{"formula": "fluorinated α-Al2O3(0001), with 10.2 F per nm²", "case": "reaction Al* + F* + Si(CH3)3(OCH3)(g) → Al(OCH3)* + SiF(CH3)3(g) at a top Al atom (originally bonded to 3 F and 3 O), in a rebuilt form of the surface, 1.37 nm² cell", "xc": "HSE06-D3(BJ)//r2SCAN+rVV10", "remark": "not checked against measurements; the surface has many rebuilt forms, and lower ones may exist", "ligand-uptake reaction energy [eV]": -1.09}
{"formula": "fluorinated (110) surface of rutile SnO2 bearing 9.3 F atoms per nm²", "case": "reaction Sn(Me2amd)2* + F* + H(Me2amd)(g) → Sn(Me2amd)3* + HF(g) (Me2amd = N,N'-dimethylacetamidinate) at a top Sn atom (originally bonded to 5 O and 1 F), 1.29 nm² slab cell", "xc": "HSE06-D3(BJ)//r2SCAN+rVV10", "remark": "not checked against measurements; a state may be metastable; crowded by its periodic images; sensitive to the slab's thickness", "ligand-uptake reaction energy [eV]": 1.80}
{"formula": "ScF3(100) at its fivefold site", "case": "reaction Sc(dmae)* + F* + Hdmae(g) → Sc(dmae)2* + HF(g) (dmae = 2-dimethylaminoethoxide) at a top Sc atom (originally bonded to 5 F), 1.62 nm² cell", "xc": "ωB97M-V//r2SCAN+rVV10", "remark": "not checked against measurements; a state may be metastable; includes a rearrangement of the surface", "ligand-uptake reaction energy [eV]": -0.46}
{"formula": "5-coordinate surface site on α-AlF3(01-12)", "case": "reaction Al(OH)2* + F* + H2O(g) → Al(OH)3* + HF(g) at a top Al atom (originally bonded to 5 F), 1.92 nm² slab cell", "xc": "HSE06-D3(BJ)//r2SCAN+rVV10", "remark": "not checked against measurements", "ligand-uptake reaction energy [eV]": 0.42}
{"formula": "SnF4(001)", "case": "reaction SnH2* + F* + H2(g) → SnH3* + HF(g) at a top Sn atom (originally bonded to 6 F), 1.65 nm² slab cell", "xc": "r2SCAN+rVV10", "remark": "not checked against measurements; a state may be metastable", "ligand-uptake reaction energy [eV]": 1.25}
{"formula": "Si3N4(0001) (beta phase) with surface concentrations of 6.0 × 10¹⁴ F/cm² and 6.0 × 10¹⁴ NH/cm²", "case": "reaction Si* + F* + Htfac(g) → Si(tfac)* + HF(g) (tfac = trifluoroacetylacetonate) at a top Si atom (originally bonded to 3 N and 1 F), 1.50 nm² slab cell", "xc": "r2SCAN+rVV10", "remark": "not checked against measurements", "ligand-uptake reaction energy [eV]": 0.57}
{"formula": "β-ZrF4(100) with one added ZrF4 unit", "case": "reaction Zr(dmae)* + F* + Hdmae(g) → Zr(dmae)2* + HF(g) (dmae = 2-dimethylaminoethoxide) at the added Zr atom (originally bonded to 6 F), 1.54 nm² cell", "xc": "RPBE//r2SCAN+rVV10", "remark": "not checked against measurements", "ligand-uptake reaction energy [eV]": 1.04}
{"formula": "clean bixbyite In2O3(111)", "case": "reaction In* + CH3OH(g) → In(OCH3)* + H* (on O) at a top In atom (originally bonded to 5 O), 1.78 nm² slab cell", "xc": "RPBE//r2SCAN+rVV10", "remark": "not checked against measurements; a state may be metastable", "ligand-uptake reaction energy [eV]": -0.77}
{"formula": "GaN(0001) with 0.75 ML Cl (relative to top-layer Ga)", "case": "reaction Ga* + Cl* + HCOOH(g) → Ga(HCOO)* + HCl(g) at a top Ga atom (originally bonded to 3 N and 2 Cl), 1.05 nm² slab cell", "xc": "rev-vdW-DF2//r2SCAN+rVV10", "remark": "not checked against measurements; the polar slab has an unscreened field", "ligand-uptake reaction energy [eV]": -0.44}
{"formula": "ZnF2(110)", "case": "reaction Zn* + N2H4(g) → Zn(N2H4)* at a top Zn atom (originally bonded to 5 F), 1.65 nm² slab cell", "xc": "r2SCAN+rVV10", "remark": "not checked against measurements", "ligand-uptake reaction energy [eV]": -2.36}
{"formula": "fluorinated monoclinic ZrO2(-111), with 18.0 F per nm²", "case": "reaction Zr(NMe2)3* + F* + Ga(NMe2)3(g) → Zr(NMe2)4* + GaF(NMe2)2(g) at a top Zr atom (originally bonded to 6 F; already out on the surface, 6.4 Å from its lattice site), in a rebuilt form of the surface, 1.33 nm² cell", "xc": "r2SCAN+rVV10", "remark": "not checked against measurements; includes a rearrangement of the surface; the surface has many rebuilt forms, and lower ones may exist; the surface is metastable, as it has a lower form", "ligand-uptake reaction energy [eV]": 0.03}
{"formula": "F-covered monoclinic HfO2(-111), 18.3 F atoms/nm²", "case": "reaction Hf* + en(g) → Hf(en)* (en = ethylenediamine) at a top Hf atom (originally bonded to 6 F; already out on the surface, 6.3 Å from its lattice site), rebuilt surface, 1.31 nm² simulation cell", "xc": "HSE06-D3(BJ)//r2SCAN+rVV10", "remark": "not checked against measurements; includes a rearrangement of the surface; the surface has many rebuilt forms, and lower ones may exist; the surface is metastable, as it has a lower form", "ligand-uptake reaction energy [eV]": -2.98}
{"formula": "bare anatase TiO2(101)", "case": "reaction Ti(dmae)2* + Hdmae(g) → Ti(dmae)3* + H* (on O) (dmae = 2-dimethylaminoethoxide) at a top Ti atom (originally bonded to 5 O), 1.55 nm² cell", "xc": "rev-vdW-DF2//r2SCAN+rVV10", "remark": "not checked against measurements; a state may be metastable; crowded by its periodic images", "ligand-uptake reaction energy [eV]": -0.32}
{"formula": "CoCl2(10-14) with one added CoCl2 unit", "case": "reaction Co* + NH3(g) → Co(NH3)* at the added Co atom (originally bonded to 4 Cl), 1.49 nm² cell", "xc": "HSE06-D3(BJ)//r2SCAN+rVV10", "remark": "not checked against measurements", "ligand-uptake reaction energy [eV]": -1.63}
{"formula": "clean bixbyite Y2O3(111)", "case": "reaction Y(SCH3)2* + CH3SH(g) → Y(SCH3)3* + H* (on O) at a top Y atom (originally bonded to 5 O), 1.94 nm² slab cell", "xc": "r2SCAN+rVV10", "remark": "not checked against measurements; a state may be metastable", "ligand-uptake reaction energy [eV]": -1.57}
{"formula": "HfF4(-111)", "case": "reaction Hf* + F* + HNMe2(g) → Hf(NMe2)* + HF(g) at a top Hf atom (originally bonded to 6 F), 1.78 nm² cell", "xc": "ωB97M-V//r2SCAN+rVV10", "remark": "not checked against measurements", "ligand-uptake reaction energy [eV]": 0.74}
{"formula": "CuCl2(001)", "case": "reaction Cu* + Cl* + HNMe2(g) → Cu(NMe2)* + HCl(g) at a top Cu atom (originally bonded to 4 Cl), 1.67 nm² cell", "xc": "rev-vdW-DF2//r2SCAN+rVV10", "remark": "not checked against measurements; a lower magnetic state may exist; its electronic state is in doubt", "ligand-uptake reaction energy [eV]": 0.68}
{"formula": "(100) surface of HfF4 with one extra HfF4 unit", "case": "reaction Hf(OCH3)* + F* + CH3OH(g) → Hf(OCH3)2* + HF(g) at the added Hf atom (originally bonded to 6 F), 1.52 nm² slab cell", "xc": "RPBE//r2SCAN+rVV10", "remark": "not checked against measurements", "ligand-uptake reaction energy [eV]": 0.47}
{"formula": "LaCl3(10-10)", "case": "reaction La(NH2)* + Cl* + NH3(g) → La(NH2)2* + HCl(g) at a top La atom (originally bonded to 8 Cl), 1.96 nm² slab cell", "xc": "r2SCAN+rVV10", "remark": "not checked against measurements", "ligand-uptake reaction energy [eV]": 1.33}
{"formula": "amorphous GaF3", "case": "reaction Ga(C2H5)* + F* + C2H6(g) → Ga(C2H5)2* + HF(g) at a top Ga atom (originally bonded to 5 F), 1.39 nm² cell", "xc": "rev-vdW-DF2//r2SCAN+rVV10", "remark": "not checked against measurements; a state may be metastable; one site of one small amorphous model", "ligand-uptake reaction energy [eV]": 1.66}
{"formula": "InF3(01-12)", "case": "reaction In(CH3CN)* + CH3CN(g) → In(CH3CN)2* at a top In atom (originally bonded to 6 F), 1.17 nm² cell", "xc": "RPBE//r2SCAN+rVV10", "remark": "not checked against measurements; a state may be metastable", "ligand-uptake reaction energy [eV]": 0.70}
{"formula": "β-PbF2 (111) surface", "case": "reaction Pb* + F* + HI(g) → PbI* + HF(g) at a top Pb atom (originally bonded to 7 F), 1.35 nm² slab cell", "xc": "ωB97M-V//r2SCAN+rVV10", "remark": "not checked against measurements; may include a rearrangement of the surface", "ligand-uptake reaction energy [eV]": -0.72}
{"formula": "amorphous HfOF2", "case": "reaction Hf(C2H5)3* + F* + C2H6(g) → Hf(C2H5)4* + HF(g) at a top Hf atom (originally bonded to 6 F), 1.39 nm² slab cell", "xc": "HSE06-D3(BJ)//r2SCAN+rVV10", "remark": "not checked against measurements; one site of one small amorphous model", "ligand-uptake reaction energy [eV]": 2.95}
{"formula": "FeCl2(10-14)", "case": "reaction Fe* + en(g) → Fe(en)* (en = ethylenediamine) at a top Fe atom (originally bonded to 5 Cl), 1.50 nm² slab cell", "xc": "r2SCAN+rVV10", "remark": "not checked against measurements", "ligand-uptake reaction energy [eV]": -1.86}